Task: estimate the r2SCAN result for RuNbCN (space group Amm2).
Answer: D(E) averaged from about 0.2 eV below to about 0.2 eV above E_F 0.488 states/eV per atom